Computed values

[WC] MoO3-II [P21/m], sheet, 2 layers: EA = 6.77 eV [expt.: MoO3 (Pnma): electron affinity = 6.4 eV]
[DFT (PBE)] tetragonal Ag4WO4 (001) [I4/mmm, no. 139], 9.7 Å film: EA = 3.82 eV
[PBEsol+D3] monoclinic BiSb5Se3Te6 [Cm, no. 8], nanosheet, 1 layer: EA = 4.28 eV
[DFT (PBE)] Zn3SSe2 [P63mc], (10-10) surface, 6.9 Å film: EA = 3.84 eV
[DFT (PBE)] orthorhombic Na2MnCl4 (010) [Pbam, no. 55], 6.0 Å film: EA = 3.36 eV
[DFT-LDA] monoclinic W2Se3Te [P2_1/m, no. 11], nanosheet, 2 layers: EA = 3.49 eV
[PBE+D3(BJ)] LaBiOSe2 [P4/nmm], (100) surface, 8.2 Å film: EA = 4.21 eV
[r2SCAN meta-GGA] trigonal Al3P2As (11-20) [P3m1, no. 156], 9.9 Å film: EA = 4.58 eV
[HSE06@PBE] monoclinic InGaPAs (010) [Cm, no. 8], 4.1 Å film: EA = 3.35 eV
[DFT (PBE)] HfZrN2Cl2, In substituting for Zr in a sheet, 1 in 4 (remark: doubtful): EA = 6.30 eV
[DFT (PBEsol)] monoclinic ZrNF (001) [P2_1/c, no. 14], 7.9 Å film: EA = 1.48 eV
[DFT (PBE)] rhombohedral AgCuBr2 (11-20) [R3m, no. 160], 4.2 Å film: EA = 3.71 eV
[HSE06@PBE] trigonal MoSeTe [P3m1, no. 156], nanosheet, 2 layers (remark: doubtful): EA = 4.39 eV
[PBEsol0] AlBN2, (11-20) slab, about 8 Å thick ({110} on the underlying cubic axes), with As for the outermost Al: EA = 2.59 eV
[rev-vdW-DF2] rhombohedral Al3InAsSb3 (11-20) [R3m, no. 160], 8.7 Å film: EA = 4.24 eV
[PBEsol+D3(BJ)] rhombohedral Na2Li2TeSe (11-20) [R3m, no. 160], 9.4 Å film: EA = 2.23 eV
[r2SCAN meta-GGA] Ca4Bi2O [I4/mmm], (100) surface, 4.7 Å film: EA = 2.48 eV
[HSE06@PBE] GaAl2PAs2 [P3m1], (11-20) surface, 7.9 Å film: EA = 3.96 eV
[DFT (PBEsol)] α-cristobalite GeO2 (100) [P4_12_12, no. 92], 9.9 Å film: EA = 5.07 eV
[HSE06@PBE] trigonal Cd2SeTe (11-20) [P3m1, no. 156], 6.7 Å film: EA = 3.60 eV
[TPSS] monoclinic Si (001) [C2/m, no. 12], 14.1 Å film, hydrogen-capped: EA = 4.00 eV
[PBEsol+D3] monoclinic InBr3 [C2/m, no. 12], nanosheet, 2 layers: EA = 4.58 eV
[DFT (PBEsol)] HfSn3S4Se4, nanosheet: EA = 5.84 eV
[DFT (PBE)] trigonal TiGeCSi (11-20) [P3m1, no. 156], 3.6 Å film: EA = 3.21 eV
[DFT (PBE)] body-centered tetragonal C (101), 10.8 Å film, hydrogen-capped: EA = 0.96 eV
[DFT-LDA] hexagonal BAs [P6_3/mmc, no. 194], nanosheet, 1 layer: EA = 4.37 eV
[HSE06@PBE] zinc-blende SiGe [F-43m], (110) surface, 21.8 Å film, hydrogen-capped: EA = 3.41 eV
[r2SCAN meta-GGA] La2SSe2 [P-6m2], (11-20) surface, 9.3 Å film: EA = 2.51 eV
[HSE06 hybrid DFT] hexagonal Li3Bi (10-10) [P6_3/mmc, no. 194], 8.3 Å film: EA = 3.43 eV
[DFT (PBE)] hexagonal Na6SiTe (11-20) [P-6m2, no. 187], 10.6 Å film: EA = 2.51 eV
[PBE0@PBE] trigonal AlGaN2 (11-20) [P3m1, no. 156], 4.7 Å film: EA = 3.17 eV
[r²SCAN+D3(BJ)] rhombohedral BiSbSe2Te [R3m, no. 160], nanosheet, 1 layer: EA = 4.64 eV